Computed values

Q: What does r2SCAN+rVV10 give for NiSnS (space group Pca21)?
A: The G is 67 GPa and the modulus of elasticity is 167 GPa.

Q: What does DFT-r2SCAN give for Be1 Fe2 (space group I4/mmm, tetragonal)?
A: The volume per atom is 10.4 Å3/atom.